## WAl5 (space group P6322), (0001) surface, outer planes as cut: Al2W/Al3/Al2W/Al3 at depths of 0.0/2.2/4.4/6.6 Å
r2SCAN+rVV10//rev-vdW-DF2 results
remark: not checked against measurements
work function Φ: 4.33 eV

## gaseous Sn(OtBu), name: (tert-butoxo)tin
r2SCAN-D4//ωB97X-D3(BJ) results
remark: not checked against measurements
ionization energy without geometry relaxation: 6.52 eV
adiabatic ionization energy (AIE): 6.27 eV
vertical electron affinity (VEA): 0.89 eV
electron affinity E(optimized neutral) − E(optimized anion): 1.04 eV
vertical detachment energy (VDE) of the anion: 1.11 eV

## isolated Cu adatom on Cu(111) with 0.25 ML of Ti substituted into the surface layer
GGA-PBEsol results
remark: the same calculation in r2SCAN+rVV10 missed its lab check on metal adatoms; the added element's arrangement is assumed
atomic adsorption energy with respect to the isolated atom (negative means binding): -3.297 eV

## one Cr atom on free-standing pristine monolayer 1H-MoS2
r2SCAN+rVV10 results
remark: not checked against measurements; assumes that the spin changes freely
Eb for penetration through the sheet, from the landing site: 3.08 eV

## wurtzite AlN with Mg on 33.3% of the cation sites and V on 16.7% of the cation sites, stress-free, one quasi-random Al24Mg16V8N48 cell
r2SCAN+rVV10 results
ε11^S (static, ⊥ c): 11.00
static dielectric constant along c at fixed strain: 13.63

## SnF4(001), ligand transfer F* + SiCl2(CH3)2 → Cl* + SiFCl(CH3)2, which hands Cl to a top Sn atom (originally bonded to 6 F), 1.65 nm² cell
r2SCAN+rVV10 results
remark: not checked against measurements
reactant adsorption energy before reaction (negative means binding): -0.40 eV
E_rxn, isolated reactants to isolated products: -0.77 eV
energy of the adsorbed products relative to the separated reactants, before desorption: -1.25 eV
energy to desorb the gaseous product: 0.48 eV

## the gas-phase reaction Co(CO)3(NO) → Co(CO)2(NO) + CO
r2SCAN-D4//PBE0-D3(BJ) results
remark: the same calculation in ωB97M-V missed its lab check; the program warned about an electronic state
molar enthalpy of reaction at 298 K: 189.6 kJ/mol

## MeNH2 adsorbed on bare CoSi2(111), ending in a Si-Co-Si trilayer, molecular adsorbate, areal density 0.91 nm⁻²
r2SCAN+rVV10 results
remark: not checked against measurements
adsorbate binding energy Eb (more negative = stronger binding): -1.48 eV